Computed values

crystal  case  method  remark  result
Si(001)-(2×1) reconstructed surface with no other adsorbates  reaction F* + H* → HF(g) (recombinative desorption) at neighbouring atoms of two dimers in one row (Si-F and Ge-H), simulation cell of area 2.36 nm²  r2SCAN+rVV10  the reference surface relaxed to a lower form  zero-point correction to the activation barrier -0.09 eV; zero-point vibrational energy correction to the reaction energy with the products separated -0.04 eV
amorphous SiO$_2$ with a free OH density of 1.4 nm⁻²  etch step (*O)SiF3 + HF(g) + HF(g) → *OH + HF(g) + SiF4(g) (HF breaking the last Si-O back bond, with a second HF as the proton's relay; once the site has reacted with 2 HF), scission of the 1.59 Å bond at the Si with starting bonds Si-F 1.56, 1.57, 1.58 Å and Si-O 1.59 Å, in-plane cell area 1.45 nm²  r2SCAN+rVV10  one patch of a glass that a learned potential made; one site of one small amorphous model; the surface is metastable, as it has a lower form  zero-point contribution to the activation barrier measured from the adsorbed reactant -0.09 eV; ZPE(TS) − ZPE(separated reactants) 0.07 eV; zero-point contribution to the pre-reaction co-adsorption energy of the two molecules 0.16 eV; ΔZPE of reaction (isolated reactants to isolated products) 0.06 eV
fluorinated α-Al2O3(0001), with 10.2 F per nm²  ligand transfer F* + SiCl(CH3)3 → Cl* + SiF(CH3)3, which hands Cl to a top Al atom (originally bonded to 2 O and 2 F), 1.37 nm² cell  r2SCAN+rVV10  the starting site has a lower form  zero-point energy contribution to the activation energy from the adsorbed state 0.00 eV; zero-point correction to the apparent activation barrier, measured from the separated reactants 0.03 eV; ΔZPE of adsorption before reaction 0.03 eV; ΔZPE of reaction (separated reactants → separated products) -0.01 eV
β-Si$_3$N$_4$(0001) with F and NH coverages of 6.0 and 6.0 nm⁻², respectively  ligand transfer F* + HBr → Br* + HF, which hands Br to a top Si atom (originally bonded to 3 N and 1 F), cell area 1.50 nm²  r2SCAN+rVV10  -  zero-point energy contribution to the activation energy from the adsorbed state 0.02 eV; zero-point correction to the apparent activation barrier, measured from the separated reactants 0.05 eV; ΔZPE of adsorption before reaction 0.03 eV; ΔZPE of reaction (separated reactants → separated products) 0.04 eV
ZnF2(110) with one added ZnF2 unit  ligand transfer F* + AlCl(CH3)2 → Cl* + AlF(CH3)2, which hands Cl to the added Zn atom (originally bonded to 5 F), 1.65 nm² cell  r2SCAN+rVV10  -  zero-point energy contribution to the activation energy from the adsorbed state -0.02 eV; zero-point correction to the apparent activation barrier, measured from the separated reactants 0.04 eV; ΔZPE of adsorption before reaction 0.06 eV
Si(110) with a single hydrogen atom chemisorbed on each first-layer silicon atom  etch step (*Si)(*SiH)Si(OH)2 + HF(g) → (*SiH)SiF(OH)2 + *SiH (HF breaking the Si-Si back bond; once the site has reacted with 1 H2O), in-plane cell area of 1.25 nm²  r2SCAN+rVV10  -  zero-point contribution to the activation barrier measured from the adsorbed reactant -0.10 eV; ZPE(TS) − ZPE(separated reactants) -0.01 eV; ΔZPE for reactant adsorption 0.09 eV; vibrational zero-point correction to the product energy with respect to the infinitely separated reactants 0.02 eV
Ge(110) with a single hydrogen atom chemisorbed on each first-layer germanium atom  etch step (*Ge)(*GeH)2Ge(NH2) + HCl(g) → (*Ge)(*GeH)GeCl(NH2) + *GeH2 (HCl breaking the Ge-Ge chain bond), in-plane cell area of 1.36 nm²  r2SCAN+rVV10  a proton is already shared or passed in the adsorbed state  zero-point contribution to the activation barrier measured from the adsorbed reactant -0.15 eV; ΔZPE for reactant adsorption 0.16 eV
hydroxylated bixbyite In2O3(111), with 3.4 bridging OH per nm²  reaction O-H* + Ti(NMe2)4 → O-Ti(NMe2)3* + HNMe2 (first ligand exchange), 1.78 nm² cell  r2SCAN+rVV10  other bonds change too  ZPE contribution to the surface reaction barrier E$_a$, referenced to the adsorbed reactant -0.09 eV; ΔZPE of the transition state relative to the separated reactants -0.07 eV; ΔZPE of reaction (separated reactants → separated products) 0.06 eV